Crystal & Space group & System & Method & Remark & Formation energy E$_f$ [eV] \\
\hline
monoclinic RbNaCuP & P2$_1$/m, #11 & neutral Cu-site vacancy, 32-atom cell, from the pure elements & SevenNet-l3i5 (machine-learned potential) & doubtful: it relaxed to a cell whose proportions differ from the given one's by over 8% & 0.66 \\
rhombohedral Na$_2$TlBiI$_6$ & R3, #146 & neutral H interstitial, 30-atom cell, from the pure elements & PET-OMat-S (machine-learned potential) & - & 1.45 \\
tetragonal Mg$_4$IrCu$_3$ & P4/mmm, #123 & neutral Cu-site vacancy (site 1 of 3), 32-atom cell, from the pure elements & PET-OMat-S (machine-learned potential) & - & 0.43 \\
SnGeSe4 & P-42c & neutral Sn-on-Ge antisite, 24-atom cell, from the pure elements & r²SCAN+D3(BJ) & doubtful: it includes the strain energy of another functional's geometry & -0.23 \\
monoclinic Ba$_2$Zr$_6$O$_{13}$ & C2/m, #12 & neutral Zr-site vacancy (site 2 of 3), 42-atom cell, from the pure elements & DFT (r2SCAN) & - & 0.37 \\
tetragonal BaAuIn$_3$ & I4mm, #107 & neutral In-site vacancy (4-fold site), 25-atom cell, from the pure elements & r²SCAN+SOC & doubtful: it includes the strain energy of another functional's geometry & 1.27 \\
orthorhombic RuIn$_2$BiO$_8$ & Cmmm, #65 & neutral antisite Ru on the In sublattice, 24-atom cell, from the pure elements & hybrid DFT (HSE06) & doubtful: it includes the strain energy of another functional's geometry & 0.75 \\
Cd5ZnS3Se3 & Pm & neutral Cd vacancy (site 1 of 5), 24-atom cell, from the pure elements & DFT-PBEsol & - & 3.53 \\
monoclinic In$_4$Ga$_3$AlP$_8$ & Pm, #6 & neutral antisite In on the Ga sublattice (site 2 of 3), 32-atom cell, from the pure elements & hybrid DFT (HSE06) & doubtful: it includes the strain energy of another functional's geometry & 0.41 \\
hexagonal GdFe$_5$ & P6/mmm, #191 & neutral Fe-site vacancy (8-fold site), 36-atom cell, Fe-rich & hybrid DFT (HSE06) & doubtful: it includes the strain energy of another functional's geometry & 1.40 \\
ZrV4Mo & F-43m & neutral V vacancy, 24-atom cell, from the pure elements & hybrid DFT (HSE06) & doubtful: it includes the strain energy of another functional's geometry & 2.68 \\
orthorhombic Ba$_2$Ga$_3$Si & Fmmm, #69 & neutral antisite Ga on the Si sublattice, 24-atom cell, from the pure elements & DFT (r2SCAN) & - & 0.08 \\
orthorhombic InGa$_3$AsSb$_3$ & Pmm2, #25 & neutral As-site vacancy, 32-atom cell, from the pure elements & SG4 & - & 2.18 \\
Y2Ir3CoGa4 & P-4m2 & neutral Ga vacancy (site 3 of 3), 30-atom cell, from the pure elements & DFT-PBEsol & - & 1.64 \\
orthorhombic Cs$_2$Mn$_3$Se$_4$ & Ibam, #72 & neutral Mn interstitial, 36-atom cell, from the pure elements & DFT (r2SCAN) & not the ground state & 1.26 \\
tetragonal RuCu$_3$Zn$_4$ & P4/mmm, #123 & neutral antisite Ru on the Zn sublattice, 32-atom cell, from the pure elements & DFT (LDA) & doubtful: it includes the strain energy of another functional's geometry & 1.06 \\